amorphous Ge<sub>9</sub>Sb<sub>17</sub>Se<sub>74</sub> (at.%) by r²SCAN+rVV10 (remark: a learned potential made the glass; this method failed its lab check; its conductivities tend to be low) => harmonic Allen-Feldman heat conductivity at room temperature 0.138 W/m·K, thermal diffusivity coefficient at room temperature 0.107 mm²/s
amorphous Ge<sub>23</sub>As<sub>18</sub>Sb<sub>18</sub>Se<sub>41</sub> (at.%) by r²SCAN+rVV10 (remark: a learned potential made the glass) => average Born effective charge of As -0.28 e, average Born effective charge of Ge 2.07 e, average Born effective charge of Sb 1.92 e, average Born effective charge of Se -1.88 e
amorphous Si<sub>0.3</sub>N<sub>0.3</sub>H<sub>0.4</sub> (2.188 g/cm3) by r²SCAN+rVV10 (remark: a learned potential made the glass) => harmonic phonon specific heat at 100 K 0.244 J/(g K), harmonic phonon specific heat at 150 K 0.412 J/(g K), harmonic phonon specific heat at 200 K 0.575 J/(g K), harmonic phonon specific heat at 250 K 0.729 J/(g K), harmonic phonon specific heat at room temperature 0.868 J/(g K), harmonic phonon specific heat at 400 K 1.09 J/(g K)
amorphous Si<sub>0.61</sub>La<sub>0.22</sub>Y<sub>0.17</sub>O<sub>0.96</sub>N<sub>0.56</sub> by r²SCAN (remark: a learned potential made the glass) => formation energy per atom -2.515 eV per atom